DFT results

PET-OMat-S (machine-learned potential) run on Nb2TiSiC4 (space group P3m1), +3% shear strain between [1-100] and [0001] finished: energy relative to the unstrained cell = 1.896 meV/atom, shear stress = 1.502 GPa
r²SCAN run on HgZnSn2Sb4 (space group I-4), +3% shear deformation between [110] and [001] finished: energy relative to the unstrained cell = 2.723 meV/atom, shear stress = 0.897 GPa
MS1 run on Ba2CaZn3O3S3 (space group R3), -4.5% biaxial strain in the (0001) plane, other dimensions held finished: energy relative to the unstrained cell = 43.05 meV/atom, mean in-plane stress, positive in tension = -8.648 GPa
LDA run on Cs2TlVSe4 (space group I-42m), -2.25% uniaxial strain along [110], other dimensions held finished: energy relative to the unstrained cell = 1.543 meV/atom, uniaxial stress, positive in tension = -0.641 GPa
PBEsol run on MgInAlO4 (space group R3m), -1% strain applied along the [0001] axis finished: energy relative to the unstrained cell = 0.770 meV/atom, uniaxial stress, positive in tension = -2.024 GPa
PBEsol run on KAgZn3O4 (space group Cm), (010) in-plane biaxial strain of +2.4% finished: energy relative to the unstrained cell = 6.951 meV/atom, mean in-plane stress, positive in tension = 3.360 GPa
LDA+U run on cuprite (Cu2O), +1.5% strain applied along the [111] axis finished: energy relative to the unstrained cell = 0.097 meV/atom, uniaxial stress, positive in tension = 0.156 GPa
PET-OMat-S (machine-learned potential) run on β-Si3N4 (space group P63/m), (0001) in-plane biaxial strain of +1.5% finished: energy relative to the unstrained cell = 7.763 meV/atom, mean in-plane stress, positive in tension = 7.664 GPa
SevenNet-0 (machine-learned potential) run on In2GaTe2Se (space group P-3m1), (11-20) in-plane biaxial strain of -1.5% finished: energy relative to the unstrained cell = 2.318 meV/atom, mean in-plane stress, positive in tension = -0.885 GPa
MACE-MPA-0 (machine-learned potential) run on Pd2AuIn4 (space group C2/m), +4.5% shear deformation between [010] and [001] finished: energy relative to the unstrained cell = 3.310 meV/atom, shear stress = 1.045 GPa
LAK run on CaSn2 (space group P-3m1), +3% uniaxial strain along [11-20] finished: energy relative to the unstrained cell = 2.337 meV/atom, uniaxial stress, positive in tension = 0.968 GPa
r²SCAN run on VCoGe (space group P63/mmc), (0001) in-plane biaxial strain of -0.8% finished: energy relative to the unstrained cell = 2.182 meV/atom, mean in-plane stress, positive in tension = -3.474 GPa